Calculated properties

formula & space group & case & theory & remark & result \\
\hline
gallium nitride & P6$_{3}$mc, #186 & Zn_Ga at the perfect basal screw dislocation, Burgers vector 1/3⟨11-20⟩, line along ⟨11-20⟩, core structure: shuffle set, in the middle of a six-membered ring, one defect per 12.7 Å of line & HSE06 on r2SCAN geometries & not checked against measurements & most stable charge state at the dislocation core with the Fermi level at mid-gap -1 e; stable q (bulk site, E$_{F}$ − E$_{V}$ = E$_{g}$/2) -1 e; core-site defect level (0/-1) above bulk E$_{v}$ 0.76 eV; bulk defect level (0/-1) above E$_{v}$ 0.26 eV \\
α-cristobalite SiO2(101) with 4.9 single silanols per nm² & - & band of the antisymmetric C-H stretch of CH3 bonded to Si (6 modes per cell) at the reacting site after the step Hf-O-H* + SiMe3(NMe2) → Hf-O-SiMe3* + HNMe2 (earlier: HfCl4 binds at O-H and loses Cl as HCl, then H2O replaces the grafted group's Cl with OH, releasing HCl (three times)), 1.6 nm² cell & rev-vdW-DF2 & such values missed their lab check in r2SCAN+rVV10; another conformer than in r2SCAN+rVV10; the product may have lower forms & intensity-weighted harmonic frequency ΣI_iω_i/ΣI_i 3010 cm⁻¹ \\
gaseous SnH2(OH)2 & - & name: dihydridodihydroxotin & binary-encounter-Bethe (BEB) theory on Hartree-Fock orbitals with an ωB97M-V threshold & not checked against measurements & 12 eV total electron ionisation (EI) cross-section 0.0638 Å² \\
titanium silicon carbide & P6$_{3}$/mmc, #194 & Au diffusion by exchange with a vacancy, on Si's site, paired with a vacancy of Si & RPBE on r2SCAN geometries & not checked against measurements & impurity–vacancy binding energy (positive if attractive) -0.01 eV \\
pristine TiN(100) & - & one impact of a neutral 5 eV F atom, incident along the normal, on a line that passes 1.08 Å from N at the top and 1.12 Å from Ti 0.2 Å below the top, slab at 0 K & r2SCAN+rVV10 on r2SCAN geometries & not checked against measurements; one trajectory, not a mean & post-impact energy change, relaxed slab holding the F plus departed species at rest, referenced to the pristine slab plus free projectile -5.43 eV \\
aqueous cleavage of the Si-F bond of Si(OH)3-F by water (helped by F⁻) & - & 3 further explicit waters, etchant at 1 mol/L, associative path & ωB97M-V/C-PCM//B3LYP-D4 & this method missed its lab check & Gibbs free energy of the product complex relative to the separated reactants at 25 °C 1.6 kJ/mol \\
vapor-phase conversion of Ta(CH$_{3}$)$_{3}$Cl$_{2}$ and GeH$_{4}$ into TaH(CH$_{3}$)$_{3}$Cl and GeH$_{3}$Cl by exchange of ligands & - & - & CCSD(T)//ωB97X-D3(BJ) & not checked against measurements & heat of reaction ΔH at 298 K 121.1 kJ/mol \\
HfO$_{2}$/SiO$_{2}$ on s-Si$_{0.5}$Ge$_{0.5}$(001) (pseudomorphic to Si) & - & mean line of the regular Hf atoms inside the amorphous HfO2 in a stack & r2SCAN ΔSCF on HSE06 geometries & one small model of the interface; the alloy is an ordered stand-in & Hf 4f binding-energy shift from gaseous HfF$_{4}$, with the solid referenced to the VBM of Si$_{0.5}$Ge$_{0.5}$ and the gas to the vacuum level -7.53 eV \\
aminated monoclinic HfO2(001), with 3.8 bridging NH2 and 3.8 bridging OH per nm², then modified (added HCl: 5.7 per nm²) & - & recoil ejection of Cl from the surface, kick along the outward normal to the Cl atom, which has no covalent bonds to the surface and lies 0.08 Å below the highest atom, 1.06 nm² cell at 0 K, one trajectory after a recoil of 1.248 eV, the departing fragment being the kicked atoms with any ligands that hung on them, less any that have broken away & r2SCAN molecular dynamics & may be off, as the trajectory didn't conserve energy well & departing fragment's kinetic energy normal to the surface at 20.8 fs 1.09 eV; departing fragment's kinetic energy normal to the surface at 41.8 fs 0.79 eV; departing fragment's kinetic energy normal to the surface at 70.3 fs 0.43 eV; departing fragment's kinetic energy normal to the surface at 104.8 fs 0.49 eV; departing fragment's kinetic energy normal to the surface at 136.3 fs 0.31 eV; departing fragment's kinetic energy normal to the surface at 179.8 fs 0.28 eV \\
Zn at the coincidence interface of Cu(001) with TiN(001) & - & one solute atom per 0.83 nm², matched at 13:9 surface cells, rotated by 33.7°, TiN strained by 1.5% and 1.5% & r2SCAN & not checked against measurements; an idealized interface, with no sites tried inside the TiN & ΔE$_{seg}$ (free surface) for a solute moving from a bulk Cu substitutional site onto the Cu fracture surface, negative if bound -0.42 eV \\
theta-aluminum oxide & - & N$_{O}$–H$_{i}$, charge -1, spin 1/2, on the O site with 3 Al at a mean 1.83 Å, about Cs symmetry, nucleus: O with 3 Al at 1.78 Å, 2.93 Å from the atom with the most spin & PBEsol on HSE06 geometries & this charge is never the stable one & isotropic hyperfine parameter a for ¹⁷O -112 MHz; uniaxial hyperfine constant b of the oxygen-17 nucleus (A∥ = a + 2b) -7.05 MHz; ¹⁷O quadrupole coupling constant 3.00 MHz; Voronoi atomic spin population ρ 0.059 electrons \\
gaseous InH(NEt2) & - & name: (diethylamido)hydridoindium & binary-encounter-Bethe (BEB) theory on Hartree-Fock orbitals with an ωB97M-V threshold & this method missed its lab check & peak value of the total electron ionisation cross-section Q$_{ion}$ 17.6 Å² \\
zirconium silicate & I4$_{1}$/amd, #141 & interstitial Al diffusion, path: the lowest for long-range travel along one line, charge +3 & HSE06 & not checked against measurements & lowest principal component of the activation elastic dipole tensor, transition state minus the orientation average of the ground state (positive if the crystal expands) 0.9 eV; second-largest eigenvalue of the migration dipole tensor P$_{sad}$ − ⟨P$_{gs}$⟩, ground state averaged over its orientations, positive sign for dilation 4.1 eV; largest eigenvalue of ΔP$_{ij}$ = P$_{ij}$(saddle) − ⟨P$_{ij}$(ground state)⟩ averaged over orientations (positive for lattice expansion) 4.5 eV \\
perovskite-type BaTiO$_{3}$/BaSnO$_{3}$ superlattice with (001) interfaces & - & 1 and 1 cation planes in turn, stress-free, space group Amm2 & r2SCAN+rVV10 & not checked against measurements & O-projected weight of the valence band edge 0.99; Sn character of the CBM 0.41; O character of the CBM 0.30; Ti character of the CBM 0.29 \\
HZO & Cmmm, #65 & Li$_{i}$ & r2SCAN & this charge state isn't settled & nearest-neighbour Li–O distance, charge state -1 1.85 angstrom \\
Si-C bond scission of SiF$_{3}$-CH$_{2}$OH by water in aqueous solution (cluster model of an as-made or plasma-exposed low-k film) & - & 3 further explicit waters, in pure water, an alternative to the lowest path found, associative path & r2SCAN-D4/SMD//B3LYP-D4 & this method missed its lab check & Gibbs energy of activation at 25 °C taken as the largest increase from the reactants or any preceding minimum 114.1 kJ/mol \\
Pd substituted at the Ta position in non-crystalline Ru$_{37}$Ta$_{37}$N$_{26}$ & - & mean over sites & r2SCAN & a learned potential made the glass & Bader charge of Pd -0.23 e; V$_{B}$(Pd) 17.0 Å3; Pd magnetic moment 0 Bohr magnetons; distance between Pd and the closest atom 2.26 angstrom \\
H-saturated Si(001)-(2×1) surface & - & neutral Al atom on Si's site, 2.36 nm² cell & r2SCAN+rVV10 & - & mean length of the Al atom's bonds to the host (in the top atomic layer) 2.53 Å; mean length of the Al atom's bonds to the host (in the third atomic layer (between the dimer rows)) 2.46 Å; mean length of the Al atom's bonds to the host (in the third atomic layer (under a dimer row)) 2.43 Å; mean length of the Al atom's bonds to the host (in the fourth atomic layer (under a dimer row)) 2.41 Å; mean length of the Al atom's bonds to the host (in the sixth atomic layer) 2.42 Å; mean length of the Al atom's bonds to the host (in the top atomic layer, without that site's H) 2.41 Å \\
CH$_{3}$N(CH$_{3}$)CH$_{2}$C(CH$_{3}$)O(ads) → CH$_{3}$N(CH$_{3}$)CH$_{2}$C(CH$_{2}$)O(ads) + H(ads) on NiSi(010) (Ni/Si termination, b < a < c) & - & - & RPBE//rev-vdW-DF2 & not checked against measurements & ΔE$_{rxn}$ (species adsorbed separately) 0.65 eV \\
gaseous W(CH3CH2O)F5 & - & - & ωB97X-D3(BJ) & - & electric dipole magnitude 4.98 D \\
zinc-blende ZnS & F-43m & vacancy of S, net spin 1 μB at charge -1 and 0 μB at charge -2 & HSE06 + one-dimensional multiphonon theory & other routes probably dominate; such values missed their lab check badly, and real capture can be far faster & direct nonradiative multiphonon electron capture cross section at room temperature, initial charge state -1 1.4e-20 cm²; direct nonradiative multiphonon electron capture cross section at T = 150 K, initial charge state -1 1.4e-21 cm²; direct nonradiative multiphonon electron capture cross section at T = 450 K, initial charge state -1 3.5e-20 cm²; electron trapping coefficient at room temperature via direct multiphonon emission, trap charge state -1 prior to capture 3.8e-13 cm³/s; thermal activation energy of σ$_{n}$ near 300 K, electron capture at q = -1 0.07 eV \\
Tb-doped polar orthorhombic ZrO$_{2}$ (Pca2₁) with Tb on 12.5% of cation sites and charge-compensating vacancies on 3.12% of O sites & - & stress-free, one quasi-random Zr28Tb4O62 cell & r2SCAN & a more distorted form of the stress-free polar phase is lower & average low-frequency dielectric constant at constant strain 26.7; static dielectric constant for E ∥ a (long axis), clamped cell 21.3; static dielectric constant along b at fixed strain 26.7; static relative permittivity ε$_{r}$ along the polar c-axis at constant strain 32.0 \\
bare Cu(110) & - & surface Cu atom (bonded to H and 7 Cu, and to Si of the adsorbate; 0.1 Å above the adsorbate-free surface's top heavy atom; one of 3 alike) beside the adsorbed product of the step SiH4 → SiH3* + H*, coverage 0.93 per nm² & PBEsol ΔSCF on r2SCAN+rVV10 geometries & its lab check passed, but had no case like this; the product may have lower forms & Cu 2p3/2 core-level binding energy relative to E$_{F}$ (calibrated against one experimental peak) 933.04 eV; Cu 2p3/2 core-level shift with respect to the substrate line 0.23 eV \\
reaction cyclo[CH(SiH$_{2}$)CHCHCHCH]* → cyclo[CH(SiH)CHCHCHCH]* + H* on Si-terminated HfSi(210) (axes b < c < a) & - & - & harmonic transition-state theory on RPBE//rev-vdW-DF2 & - & decadic logarithm of the forward rate coefficient in s⁻¹ at 200 °C 13.0; decadic logarithm of the forward rate coefficient in s⁻¹ at 300 °C 13.1; decadic logarithm of the forward rate coefficient in s⁻¹ at 400 °C 13.1; log10 of the reverse rate constant in s⁻¹ at 300 °C, per site at unit coverages 9.7 \\